Calculated properties

dangling bond on a Ga atom back-bonded to two As and one O, near the interface between Al₂O₃ and In₀.₅Ga₀.₅As(001) terminated by cations, 0.5 Å into the In0.5Ga0.5As from interface 2, the lower cation-terminated (001) face of In0.5Ga0.5As against Al2O3, total charge 0, reaction: Ga-F + H2O → Ga-OH + HF / r²SCAN (remark: one path at one site in one model; an end point may not be fully relaxed; the path dips below its end; not checked against measurements) / energy of the final state relative to the neutral passivated site alone and H2O in the gas 0.02 eV